{"formula": "Ba2Au3Zn4Al", "sg": "P-4m2", "xc": "r2SCAN meta-GGA", "aluminum 3p occupation number per atom": 3.1, "barycentre of the filled part of the Al 3p band referenced to the Fermi energy [eV]": -2.42}
{"formula": "Rb5Pu2F12", "sg": "C2/m", "xc": "r2SCAN+U", "rubidium 4p occupation number per atom": 6.0, "barycentre of the filled part of the Rb 4p band referenced to the Fermi energy [eV]": -11.07, "plutonium 6d occupation number per atom": 1.1, "barycentre of the filled part of the Pu 6d band referenced to the Fermi energy [eV]": -5.88, "plutonium 5f occupation number per atom": 4.8, "barycentre of the filled part of the Pu 5f band referenced to the Fermi energy [eV]": -2.21}
{"formula": "Rb2Ce2TiSe6", "sg": "C2/m", "xc": "r2SCAN+rVV10", "mean atomic volume [Å^3/atom]": 32}
{"formula": "LiRhGeO4", "sg": "Imma", "xc": "r2SCAN meta-GGA", "minimum germanium–oxygen bond distance d_min [Å]": 1.88, "minimum lithium–oxygen bond distance d_min [Å]": 1.97, "minimum rhodium–oxygen bond distance d_min [Å]": 2.04}